Sc4S3O4 [#38] by optB86b-vdW -> calculated energy band gap 1.65 eV
Zr5Ga [#123] by hybrid DFT (HSE06) -> calculated energy band gap 0.00 eV
MgSe2 [#58] by HISS+SOC -> calculated energy band gap 2.55 eV
CdZn2O3 [#156] by r2SCAN+rVV10 -> calculated energy band gap 0.44 eV